Simulation summary

Calculations on As and Sb on each other's sites in Sb2AsS2 [C2/m] (charge: 0) with r2SCAN+rVV10 yield a ΔE for site exchange of a nearby atom pair of 0.29 eV.
Calculations on Co and Zn on each other's sites in Mg2Co2AgZn5 [P4/mbm] (charge: 0) with r²SCAN yield a ΔE for site exchange of a nearby atom pair of -0.24 eV.
With r²SCAN, we obtain for the Mg_Ta–Ta_Mg double antisite in corundum-type Mg₄O₉Ta₂ (charge: 0) a ΔE for site exchange of a nearby atom pair of 2.09 eV.
With r²SCAN, we obtain for Ge and Ni on each other's sites in Ni2Ge [Pnma] (charge: 0) a ΔE for site exchange of a nearby atom pair of 2.20 eV.
Calculations on the Ge_Li–Li_Ge double antisite in Ge₄La₃Li₄ [Immm, no. 71] (charge: 0) with r²SCAN yield a ΔE for site exchange of a nearby atom pair of 1.38 eV.
Calculations on the O_Sb–Sb_O double antisite in O₃Sb₂ [Pccn, no. 56] (charge: 0) with r²SCAN (remark: ends as another defect, in which an exchanged atom lies far from the site that it was given) yield a ΔE for site exchange of a nearby atom pair of 2.59 eV.
Calculations on Ge and Pd on each other's sites in BaPdGe3 [I4mm] (charge: 0) with r²SCAN yield a ΔE for site exchange of a nearby atom pair of 0.56 eV.
Calculations on Er and Y on each other's sites in Sm2ErYP4 [P2/m] (charge: 0) with r²SCAN yield a ΔE for site exchange of a nearby atom pair of 0.00 eV.